Calculated properties

Compound	Space group	System	Theory	Remark	Result	observed
ZnBeTe2	#31	+2.4% uniaxial strain along [001]	r2SCAN meta-GGA	-	cell volume per atom 25.7 Å^3/atom	-
Sn2MoHfS8	#12	+0.75% biaxial strain in the (010) plane	HSE06 hybrid DFT	-	theoretical band-gap energy 0.00 eV	-
B4PAs2Sb	#160	+1% biaxial strain in the (11-20) plane, other dimensions held	GFN1-xTB (tight binding)	without LO-TO splitting	maximum zone-center phonon frequency (no LO-TO splitting) 744 cm⁻¹	-
RuCaO4	#88	+1% biaxial strain in the (001) plane	PBEsol+SOC	-	net magnetization 0.00 Bohr magnetons per atom	-
NiZnY2B2N2	#115	-	MACE-MPA-0 (machine-learned potential)	-	c44 91.97 GPa; ν_VRH 0.264; longitudinal sound velocity v_l (polycrystalline) 6.897 km/s; speed of sound (shear waves, polycrystal) 3.905 km/s; Debye temperature (elastic) 564.8 K	-
In2Ga4PAs5	Pmm2	-3.6% uniaxial strain along [001]	r2SCAN meta-GGA	-	theoretical band-gap energy 0.70 eV	-
AlGaHgTe4	#82	-	PET-OMAD-S+D3(BJ) (machine-learned potential)	-	heat of formation -0.23 eV per atom	-
BaSi2	#191	+0.5% uniaxial strain along [11-20]	AM05	-	density of states within about 0.2 eV of the Fermi energy 0.582 states/eV per atom; mean magnitude of the group velocity on the Fermi surface 5.530 10⁵ m/s; strain energy E_s 0.070 meV/atom; tension-positive uniaxial stress 0.160 GPa	-
V6CO2	P-31m	on the lattice of Ti6CO2	LAK	-	density of states within about 0.2 eV of the Fermi energy 0.849 states/eV per atom	-
MgYB4	#191	1 + 1 superlattice	HISS	-	theoretical band-gap energy 0.00 eV	-
Sc2S3	#167	+1.6% biaxial strain in the (11-20) plane, other dimensions held	r2SCAN meta-GGA	-	strain energy E_s 6.537 meV/atom; average in-plane normal stress (+ tensile, − compressive) 2.981 GPa	-
RuCuTi2	Fm-3m	-	r2SCAN meta-GGA	-	heat of formation -0.41 eV per atom	-
CdNaKS2	#13	on the lattice of KAgCdS2	DFT-LDA	-	theoretical band-gap energy 1.38 eV	-
HfCuTlSe3	#63	-	optB88-vdW	-	cell volume per atom 24.1 Å^3/atom	-
Al4BNAs4	#160	on the lattice of Al4BNP4	HSE06 hybrid DFT	-	theoretical direct band gap 0.429 eV	-
L12 Ni3Ge	-	-4.5% biaxial strain in the (111) plane	HSE06 hybrid DFT	without LO-TO splitting	maximum zone-center phonon frequency (no LO-TO splitting) 368 cm⁻¹	-
Pt2Sn2S2Te5Se	#8	-	DFT (PBEsol)	-	Debye temperature (elastic) 188.5 K	-
Sn2ZrSe6	#12	-	HSE06+D3(BJ)	-	heat of formation -0.77 eV per atom	-
MgLaAu2Zn2	P-3m1	-	SevenNet-0 (machine-learned potential)	-	c44 9.71 GPa; ν_VRH 0.402	-
InPdCa2	#123	-	r2SCAN-L	-	density of states within about 0.2 eV of the Fermi energy 0.470 states/eV per atom	-
HfTaGa	P4/nmm	-	SevenNet-l3i5 (machine-learned potential)	-	heat of formation -0.33 eV per atom	-
SnInTe3	#162	-	r2SCAN+D3(BJ)	-	highest zone-center phonon frequency of the computed cell 206.3 cm⁻¹	-
CuCd2Ti6	#69	-	HISS	-	cell volume per atom 17.3 Å^3/atom	-
BaAl2SnO6	R-3	-	DFT (PBEsol)	-	c33 186.7 GPa; c44 24.89 GPa; highest zone-center phonon frequency of the computed cell 618.6 cm⁻¹; ν_VRH 0.290; longitudinal sound velocity v_l (polycrystalline) 6.186 km/s; speed of sound (shear waves, polycrystal) 3.364 km/s	-
Zr2PdAl2	P4/mbm	-	r2SCAN meta-GGA	-	density of states within about 0.2 eV of the Fermi energy 0.394 states/eV per atom	-
rhombohedral Bi2Te3	R-3m	-1.5% uniaxial strain along [11-20]	GFN1-xTB (tight binding)	-	wavenumber of the lowest-lying optical phonon at the Brillouin zone centre (negative if imaginary) 45.26 cm⁻¹	-
BaIrGe	P4/nmm	+3% biaxial strain in the (001) plane, other dimensions held	SevenNet-0 (machine-learned potential)	without LO-TO splitting	maximum zone-center phonon frequency (no LO-TO splitting) 225 cm⁻¹	-
La4Ba3Se9	#146	-	r2SCAN meta-GGA	without LO-TO splitting	maximum zone-center phonon frequency (no LO-TO splitting) 211 cm⁻¹	-
VGaO4	#12	-	DFT (PBEsol)	-	theoretical direct band gap 2.393 eV	-
GaKTe2	#122	-	DFT (PBEsol)	-	heat of formation -0.63 eV per atom	-
AgCNS	#160	+1.5% uniaxial strain along [1-100], other dimensions held	r2SCAN+SOC	-	strain energy E_s 0.414 meV/atom; tension-positive uniaxial stress 0.388 GPa	-
Ga4P3As	#25	-	sX-LDA	-	theoretical band-gap energy 1.69 eV	GaP0.75As0.25 (alloy, F-43m): band gap 2.12 eV (300 K, indirect, single-crystal epitaxial film, optical measurement)